r²SCAN with HSE06's shift predicts that amorphous As35Si30S23Te12 (remark: a learned potential made the glass; this method failed a lab check: Tauc gap, between like materials) has a theoretical optical gap E_opt from Tauc extrapolation of 1.280 eV.